We ran HSE12s on the (100) surface of Ag4ZnIn2 (C2/m) (11.9 Å film) (remark: doubtful: it includes the strain energy of another functional's geometry) and found that its surface energy per unit area is 0.69 J/m². We ran DFT-r2SCAN on an Au dopant on a Ni site (AuNi) (site 3 of 3) in CoPt₂Ni (Cm, monoclinic) (1 of 12 replaced) and found that its substitutional energy is 0.73 eV. When PdNiCu₂ (R-3m, rhombohedral) is calculated with v2-sregTM, the net magnetic moment μ is 0.04 μB/atom. When As substituting for N (next to 2 Sc and 4 Y) in Y3Sc2InN6 (P2/m) (1 in 12) is calculated with DD-RSH-CAM, the calculated largest Eg near the Fermi energy is 1.330 eV and the calculated energy separation between the highest filled and lowest empty states is 1.330 eV. When an isolated sheet of Mg₂Al₂Se₃Te₂ (P-3m1, trigonal) (2-layer-thick film) is calculated with GAM, the hole effective mass (harmonic mean over directions) is 0.542 m_0. We ran DFT-PBEsol on La₂Au (Pnma, orthorhombic) and found that its DOS near EF (about ±0.4 eV) is 1.015 states/eV per atom. When a neutral interstitial O atom (Oᵢ) in MnNi₁₄As (P4/mmm, tetragonal) (calculated in a cell of 32 atoms) is calculated with DFT-r2SCAN, the DOS near EF (about ±0.4 eV) is 0.999 states/eV per atom, the spin polarization near the Fermi level is -62.37 %, the net spin magnetic moment per cell is 25.35 μB and the largest local magnetic moment (spin contribution) is 3.674 μB. When Sn substituting for Al in CuAlBr4 (P-42c) (1 in 4) is calculated with DFT-PBEsol (remark: doubtful), the net spin magnetic moment per cell is 0.323 μB and the largest local magnetic moment (spin contribution) is 0.056 μB. When CaCuAs (P-6m2, hexagonal) is calculated with DFT-r2SCAN, the DOS near EF (about ±0.4 eV) is 0.207 states/eV per atom. When Ag₅Al₂ (R-3m, rhombohedral) is calculated with DFT-PBEsol, the enthalpy of formation is -0.05 eV/atom. We ran DFT-r2SCAN on a neutral Cu vacancy (site 2 of 3) in Pd3Cu5 (Cmmm) (32-atom cell) and found that its DOS near EF (about ±0.4 eV) is 0.490 states/eV per atom. When the (010) face of La₃Mn₂N₅ (Immm, orthorhombic) (t_film = 7.5 Å) is calculated with PBEsol+DMFT (remark: not the ground state), the largest persistent d-electron local moment in the paramagnet is 3.311 μB and the largest equal-time local magnetic moment of any d shell is 3.532 μB. When a (001) film of NaSbS2 (about 11 Å thick) is calculated with DFT-PBEsol, the cell length a is 5.700 Å, the lattice parameter b is 5.700 Å, the mean nearest-neighbour (NN) spacing is 2.554 Å and the z_max − z_min of the atomic positions is 8.754 Å. When AlGaSiO₅ (Cmc2₁, orthorhombic) is calculated with DFT-r2SCAN, the static dielectric constant ε0 is 13.2. When the (10-10) surface of Mg2Pd3Sb (P-3m1) (11.7 Å film) is calculated with DFT-PBEsol, the calculated band-gap energy is 0.00 eV. When Cs₂CdGeTe₄ (I-42m, tetragonal) is calculated with DFT-r2SCAN, the calculated minimum direct band gap is 1.424 eV. When Hf₂NiCu₃Ga₂ (P3m1, trigonal) is calculated with DFT-PBEsol, the bulk modulus is 155 GPa. We ran rVV10 on a Zr dopant on a Ta site (ZrTa) (site 1 of 2) in MnTa₂S₄Se₂ (P3m1, trigonal) (1 of 8 replaced) (remark: not the ground state) and found that its DOS near EF (about ±0.4 eV) is 0.612 states/eV per atom, its spin polarization near the Fermi level is -6.06 %, its net spin magnetic moment per cell is 10.62 μB and its largest local magnetic moment (spin contribution) is 2.619 μB. We ran r2SCAN+SOC on Ag₂SnSe₂Te (Cmc2₁, orthorhombic) (remark: doubtful: it includes the strain energy of another functional's geometry) and found that its enthalpy of formation is -0.23 eV/atom. We ran DFT-PBEsol on a (100) slab of Hf₂In₅ (slab thickness of about 10 Å) and found that its cell length a is 3.034 Å, its lattice parameter b is 10.22 Å, its mean nearest-neighbour (NN) spacing is 2.947 Å and its z_max − z_min of the atomic positions is 9.276 Å. When Ba3Sb2P (P-62m) is calculated with MACE-MPA-0 (machine-learned potential), the bulk modulus is 31 GPa. When Ti₂ZrMoSe₃S₅ (Cm, monoclinic) is calculated with DFT-r2SCAN, the net magnetic moment μ is 0.17 μB/atom. We ran r2SCAN+rVV10 on PtTeSeS₃ (P-1, triclinic) (remark: doubtful: the gap is so narrow that the bands may be inverted) and found that its average electron effective mass is 0.35 m_0. We ran DFT-PBEsol on a (100) slab of SrAg₂GaS₄ (thickness ≈ 10 Å, indices referred to the ordered cell) and found that its electron work function is 5.97 eV.